Simulation summary

Formula, Case, Method, Remark, E_rel with respect to O_ads [eV]
O absorbed interstitially beneath the Si-terminated (021) surface of C49 TiSi₂, "axes a < c < b, the most weakly bound atom of an adsorbed layer of 4.9 O atoms/nm² (4 per cell), with the others left on the surface, most stable site up to 2.37 Å deep", BEEF-vdW on rescaled rev-vdW-DF2 geometries, the same calculation in rev-vdW-DF2 missed its lab check on pure metals; the real surface would probably be partly covered by its own adatoms, 2.01
interstitial O in the subsurface of Si-terminated Mo₃Si(110), "O coverage 10.3 atoms/nm² (7 per cell), most weakly bound atom at its most stable subsurface site within 2.15 Å of the surface, the rest staying adsorbed", r2SCAN+rVV10 on rescaled rev-vdW-DF2 geometries, "the same calculation in rev-vdW-DF2 missed its lab check on pure metals; metastable, as a structure with another adatom moved lies over 1 eV lower", 2.27
subsurface interstitial O under the Si-terminated PtSi(011) surface, "axes b < a < c, the most weakly bound atom of an adsorbed layer of 5.1 O atoms/nm² (4 per cell), with the others left on the surface, most stable site up to 2.37 Å deep", BEEF-vdW on rescaled rev-vdW-DF2 geometries, "the same calculation in rev-vdW-DF2 missed its lab check on pure metals; the layer reconstructs the surface, and other reconstructions may be lower; a whole plane shifted sideways, so it may depend on the slab's size; metastable, as a structure with a displaced host atom lies over 1 eV lower", 2.77